Calculated properties

formula & functional & remark & calculated Tauc gap [eV] & refractive index at 633 nm \\
\hline
Ba/Ge-doped Ta$_2$O$_5$ glass (15 cation % Ba and 9 cation % Ge) & r2SCAN with HSE06's shift & a learned potential made the glass & 4.825 & 2.018 \\